First-principles data

| crystal | space group | system | theory | remark | surface formation energy [J/m2] | lab value |
|---|---|---|---|---|---|---|
| TaW(010) surface | No. 35 | 6.9 Å thick film | EAM (force field) | - | 2.25 | - |
| Ag | Fm-3m | (111) surface, 4.7 Å film | PBE | doubtful: it includes the strain energy of another functional's geometry | 0.68 | Ag (Fm-3m): mean surface energy 1.14 J/m² (crystal-vapor) |
| In3Al3P3Sb2As(10-10) surface | No. 157 | 6.3 Å thick film | RPBE+D3 | doubtful: it includes the strain energy of another functional's geometry | 0.50 | - |
| TiAu4(001) surface | No. 87 | 7.9 Å thick film | WC | doubtful: it includes the strain energy of another functional's geometry | 1.67 | - |
| AlIn5As6(010) surface | No. 8 | 12.7 Å thick film | RPBE | doubtful: it includes the strain energy of another functional's geometry | 0.35 | - |
| HfTiN | Cmmm | (010) surface, 15.0 Å film | r2SCAN+SOC | doubtful: it includes the strain energy of another functional's geometry | 2.81 | - |
| RbAuI3(100) surface | No. 12 | 17.6 Å thick film | MACE-MPA-0 (machine-learned potential) | - | 0.09 | - |
| YPdGe(110) surface | No. 216 | 4.5 Å thick film | r2SCAN | doubtful: it includes the strain energy of another functional's geometry | 1.16 | - |
| MoCoSi(110) surface | No. 216 | 3.9 Å thick film | PET-OMat-S (machine-learned potential) | - | 1.97 | - |
| KLiAu2S2(010) surface | No. 38 | 14.7 Å thick film | r2SCAN | doubtful: it includes the strain energy of another functional's geometry | 0.04 | - |
| HgGaAlO4(11-20) surface | No. 160 | 4.7 Å thick film | PBEsol | - | 0.42 | - |
| TaWMo2(010) surface | No. 35 | 4.6 Å thick film | PBE | - | 2.75 | - |
| trigonal Te | P3221 | (0001) surface, 10.0 Å film | PW91 | - | 0.40 | - |
| rock-salt NbC | Fm-3m | (001) surface, 4.5 Å film | SevenNet-l3i5 (machine-learned potential) | - | 1.54 | NbC (Fm-3m): mean surface energy 2.35 J/m² |
| HfSiTe | P4/nmm | (100) surface, 5.5 Å film | MACE-MPA-0 (machine-learned potential) | - | 1.34 | - |
| Te2GeO6(010) surface | No. 14 | 6.9 Å thick film | PBEsol+D3(BJ) | doubtful: it includes the strain energy of another functional's geometry | 0.70 | - |